DFT results

According to DFT-r2SCAN, SrCaLa2Pt (space group P4/mmm) has a ρλ figure of merit along the worst transport axis of 25.6 ×10⁻¹⁶ Ω m².